Within DFT-HSE06, Sb substituting for Si (site 1 of 2) in SrCaAuSi3 in Fmmm (1 in 12) is found to have an energy of substitution of 0.40 eV.
Within BEEF-vdW, Ga substituting for Ge (6-fold site) in CuMn2Ge2 in P2/c (1 in 12) (remark: doubtful: it includes the strain energy of another functional's geometry) is found to have an energy of substitution of -0.08 eV.
Within SOGGA, an As_S center (6-fold site) in Au₂KRbS₂ in Amm2, No. 38 (substitution level 1/8) (remark: doubtful: it relaxed to a cell whose proportions differ from the given one's by over 8%) is found to have an energy of substitution of 1.75 eV.
A Cd_Zn center in MnBi₂ZnO₆ in R3, No. 146 (substitution level 1/4) was studied in DFT-r2SCAN, where its energy of substitution equals 1.10 eV.
Within DFT-r2SCAN, Ag substituting for In in Rh2PtIn in I4/mmm (1 in 8) is found to have an energy of substitution of 1.77 eV.
A Hg_In center in InLa₂Ge₂ in P4/mbm, No. 127 (substitution level 1/6) was studied in DFT-PBEsol, where its energy of substitution equals 0.13 eV.
Br substituting for S (next to 3 Ti) in TiMoS2Se2 in P3m1 (1 in 8) was studied in r²SCAN+D3(BJ), where its energy of substitution equals -0.12 eV.
A Mg_Li center (site 2 of 5) in Li₄TeO₅ in P1̄, No. 2 (substitution level 1/16) was studied in rev-vdW-DF2 (remark: doubtful: it includes the strain energy of another functional's geometry), where its energy of substitution equals -0.94 eV.
A Sc_Y center (8-fold site) in Y₅Ge₃O in P6₃/mcm, No. 193 (substitution level 1/20) was studied in r²SCAN+SOC (remark: doubtful: it includes the strain energy of another functional's geometry), where its energy of substitution equals -0.03 eV.
A P_O center (site 1 of 3) in ZnSr₂O₃ in Pnma, No. 62 (substitution level 1/24) was studied in BLYP+D3(BJ) (remark: doubtful: it includes the strain energy of another functional's geometry), where its energy of substitution equals 5.40 eV.
An Ir_Co center in CoRuHfSc in F4̄3m, No. 216 (substitution level 1/8) was studied in DFT-HSE06 (remark: doubtful: the cells may be in different spin or electronic states, so their differences needn't come from the stated change), where its energy of substitution equals -5.83 eV.
Within DFT-PBEsol, a Li_Pd center in Ga₂Au₃Pd₃ in P6̄2m, No. 189 (substitution level 1/9) is found to have an energy of substitution of -0.16 eV.
A Ge_Si center (next to 3 Co and 1 Ni) in NiCoHf₂Si₂ in R3m, No. 160 (substitution level 1/8) was studied in DFT-HSE06 (remark: doubtful: it includes the strain energy of another functional's geometry), where its energy of substitution equals -0.01 eV.
Within SevenNet-l3i5+D3(BJ) (machine-learned potential), a Se_Te center (site 1 of 2) in Ca₅SrTe₆ in C2/m, No. 12 (substitution level 1/18) is found to have an energy of substitution of -0.64 eV.
A Cu_Ni center in Zn₃Ni₂Ca in P6/mmm, No. 191 (substitution level 1/12) was studied in MACE-MPA-0 (machine-learned potential), where its energy of substitution equals 0.31 eV.
An In_Ga center in GaV₄C₂ in Cmcm, No. 63 (substitution level 1/6) was studied in DFT-r2SCAN, where its energy of substitution equals 1.60 eV.
B substituting for C in W2Cr2CN3 in P-6m2 (1 in 4) was studied in DFT-r2SCAN, where its energy of substitution equals -0.22 eV.
Within MS0, Sn substituting for Bi (site 3 of 4) in Bi4Sb2S2Te7 in P1 (1 in 8) (remark: doubtful: it includes the strain energy of another functional's geometry) is found to have an energy of substitution of 0.20 eV.
Within PET-OMat-S (machine-learned potential), a Cu_Ni center in Ni₄PtMo in F4̄3m, No. 216 (substitution level 1/16) is found to have an energy of substitution of 0.31 eV.
Within DFT-r2SCAN, a Ti_Zr center in GaCuZr in F4̄3m, No. 216 (substitution level 1/8) is found to have an energy of substitution of 0.62 eV.
Ru substituting for W in WO3 in Pbcn (1 in 8) was studied in DFT-HSE06 (remark: doubtful: the cell isn't fully relaxed), where its energy of substitution equals 6.91 eV.
An Ag_Ti center in Ruddlesden–Popper Ti₂Sr₃O₇ in I4/mmm, No. 139 (substitution level 1/8) was studied in PET-OMat-S (machine-learned potential), where its energy of substitution equals 10.85 eV.
Within TM, Al substituting for Ge (site 1 of 2) in LaGe2TaO8 in I-4 (1 in 4) (remark: doubtful: it includes the strain energy of another functional's geometry) is found to have an energy of substitution of -1.24 eV.
Within DFT-HSE06, a Br_F center in a sheet of copper trifluoride (substitution level 1/24) (remark: doubtful: two programs disagree under PBEsol) is found to have an energy of substitution of 1.62 eV.